Calculated properties

amorphous mixed oxide of indium, gallium and zinc in the atomic proportions 4:1:1, O atom (bonded to 3 In and 1 Zn; 3.15 Å from the defect) at interstitial H (charge -1; as a hydroxyl; nearest metals Zn at 2.3 Å, In at 2.6 Å, In at 2.6 Å, Zn at 2.9 Å and In at 3.0 Å)
functional: LAK on r²SCAN geometries
remark: such values missed their lab check; a learned potential made the glass; it may ionize in a larger cell; metals trap two of the electrons, and in HSE06 such forms are almost never as stable as charge +1
oxygen-17 quadrupolar coupling C_Q: -2.10 MHz

gas-phase ion-pair formation e⁻ + YCl2(NMe2) → YCl2⁻ + NMe2⁺ (rearranged) + e⁻
functional: CCSD(T)//ωB97X-D3(BJ)
remark: not checked against measurements
0 K thermochemical limit for the reaction: 7.97 eV

amorphous mixed oxide of indium, gallium and zinc in the atomic proportions 1:2:1, Ga atom (neighbours O at 1.84, 1.86, 1.97 and 2.06 Å; H at 1.66 Å; nearest metal In at 3.20 Å; 1.66 Å from the defect) at an O vacancy with one H 3.9 Å away (charge -1; as H on metal; the missing O was bonded to 1 In, 2 Ga and 1 Zn; the metals nearest to the vacant site are Ga at 1.8 Å, In at 2.0 Å, In at 2.2 Å, Zn at 2.5 Å and In at 3.2 Å)
functional: r²SCAN ΔSCF
remark: not checked against measurements; a learned potential made the glass; the structure isn't a minimum in HSE06; metals trap two of the electrons, and in HSE06 such forms are almost never as stable as charge +1; without the cell's charged background, about 0.2 eV higher per unit of positive charge
Ga 2p core-level shift (CLS) from the mean Ga binding energy in the pristine film: -0.37 eV

amorphous SiO2 with 4.1 Si-CH3 per nm², C atom (in C12H28HfO4; bonded to H, O and 2 C; one of 4 alike) of reacted Hf(OiPr)4 (split into C9H21HfO3 (on O) and C3H7O (on Si)), coverage 0.34 per nm²
functional: PBEsol ΔSCF on r²SCAN+rVV10 geometries
remark: its lab check passed, but had no case like this; one small patch, and a learned potential made the glass; other products may be lower
EB(C 1s) (adsorbate-free surface E_vac = 0, calibrated to one experimental line): 291.40 eV

amorphous Ga-Zn oxide (Ga:Zn = 1:2), O atom (neighbours Ga at 1.80 Å (which has 4 O), Ga at 1.84 Å (5 O), Zn at 2.01 Å (4 O)), defect-free, quenched sample 4
functional: HSE06 ΔSCF on r²SCAN geometries
remark: not checked against measurements; a learned potential made the glass
O 1s core-level shift (CLS) from the mean O binding energy in the pristine film: -0.50 eV

diamond (carbon), point defect Ru_C, charge -1, spin 1/2, about C3v symmetry, nucleus: C with 4 C at 1.52 to 1.55 Å, 4.03 Å from the atom with the most spin, mean of 3 alike
functional: r²SCAN on HSE06 geometries
remark: in a test radical the isotropic part was over 25% off the all-electron value
¹³C Fermi contact term a: 18.9 MHz
dipolar ¹³C hyperfine coupling constant T (A∥ = a_iso + 2T): 1.15 MHz

interface model of monoclinic HfO2(001) on a-SiO2, interstitial H (charge +1; 5.6 Å into the monoclinic HfO2 from the interface; nearest its centre are H at 0.0 Å, O at 1.0 Å and O at 2.1 Å) in a stack
functional: PBEsol on HSE06 geometries
remark: atoms' shifts narrowly missed their lab check; one small model of the interface
change in initial-state O 1s binding energy caused by the defect at one atom 2.6 Å from its centre: 0.21 eV
defect-induced Hf 4f core-level binding energy shift (initial-state approximation, single atom at 2.7 Å from the defect centre, lower-valued of 2 groups there): 0.15 eV
defect-induced initial-state Hf 4f binding-energy shift for one atom 2.7 Å from the defect center (higher-valued of 2 site types at that distance): 0.37 eV
change in initial-state O 1s binding energy caused by the defect at one atom 2.8 Å from its centre: 0.19 eV
change in initial-state O 1s binding energy caused by the defect at one atom 3.0 Å from its centre: 0.20 eV
defect-induced O 1s core-level binding energy shift (initial-state approximation, single atom at 3.1 Å from the defect centre, lower-valued of 2 groups there): 0.20 eV

niobium disilicide (NbSi2) (P6222, No. 180), vacancy-mediated migration of Re, on Nb's site, paired with a vacancy of Nb
functional: RPBE on r²SCAN geometries
remark: not checked against measurements; activation energies built on it missed their lab check
Em along [001]: 5.01 eV
upper bound on the barrier to 3D long-range migration, Em: 5.16 eV
highest saddle-point energy for solute jumps, relative to the most stable solute–vacancy pair: 5.00 eV

decomposition of HBr* to Br* and H* on the (110) surface of Mo3Si, Si-terminated and precovered with 7.4 Br per nm², 1.35 nm² cell
functional: RPBE//rev-vdW-DF2
remark: the layer rearranges into a higher form than its reference, and a lower one may exist
Ea from the adsorbed reactant: 1.53 eV
Ea,rev (from separately adsorbed products): 1.02 eV
TS energy vs. gas-phase reactant: 1.59 eV

AlCl adlayer on Al-terminated tetragonal D0₂₃ ZrAl3(110), 1.47 nm² cell
functional: r²SCAN+rVV10//rev-vdW-DF2
remark: not checked against measurements
E_ads per adsorbate at 9.5 nm⁻² (average, negative = bound): -2.31 eV

second transition state in the aqueous oxidation of the Si-H bond of SiH-H on an edge of a ten-atom cage cut from silicon and capped with H, as on a (100) face (a cluster model of silicon) by H2O2 with NH3, 3 further explicit waters, etchant at 1 mol/L, its parts already together, multistep oxidation; at this point: H-O forms, Si-H breaks, O-O breaks and H transfer
functional: B3LYP-D4/C-PCM
Si–H distance to the leaving group: 1.602 Å
imaginary-mode frequency νi (magnitude): 667 1/cm

the reaction MoO2Cl2* → MoO2Cl* + Cl* on Mo(110) precovered with 7.1 CO per nm², 1.12 nm² cell
functional: harmonic transition-state theory on r²SCAN+rVV10//rev-vdW-DF2
remark: the same calculation in rev-vdW-DF2 missed its lab check on clean surfaces' barriers; may be too fast, as any rise to the separated fragments isn't counted
log₁₀ of the reaction probability per gas-surface collision at 300 °C, without blocking by the layer: 0.0

V_O–H complex near the Si(001)/SiO2 interface, 1.1 Å into the amorphous SiO2 from interface 1
functional: DFT-HSE06
remark: one site in one model; shallow levels aren't counted
Fermi-level-independent charge state within the band gap of Si: 1 e

V on Si's site near the interface of SiO2 on the polar faces of 4H-SiC, 1.3 Å into the 4H-SiC from interface 2, the C face, (000-1), of 4H-SiC against SiO2, at a site bonded to 4 C
functional: TASK
remark: one site in one model; one charge is only metastable; includes a wider rearrangement of the stack; not converged with the cell's size
ε(-1/-3) − E_VBM, 4H-SiC: 3.05 eV
ε(-2/-3) − E_VBM, 4H-SiC: 3.26 eV

rutile TiO2 (P42/mnm), vanadium (V, which isn't a vacancy) on Ti's site, charge 0, spin 1/2, about C2v symmetry, nucleus: O with 3 Ti at 1.93 to 2.00 Å, 5.45 Å from the atom with the most spin, mean of 4 alike
functional: DFT-HSE06
remark: its structure isn't quite that of the measured centre
¹⁷O A-tensor eigenvalue of smallest magnitude: -0.87 MHz
principal component of A(¹⁷O) with the second-largest magnitude: -0.91 MHz
principal component of A(¹⁷O) with the largest absolute value: -1.03 MHz
core contribution to the ¹⁷O Fermi contact term: -0.05 MHz

O vacancy with added H near the amorphous Al2O3/amorphous SiO2 interface, 2.6 Å into the amorphous Al2O3 from interface 1
functional: DFT-HSE06
remark: one site in one model; includes a wider rearrangement of the stack; a lower structure may be missing; the passivant doesn't stay bonded at the defect; not checked against measurements
H binding energy at fixed charge state q = +2 (free-atom reference, positive = bound): 0.26 eV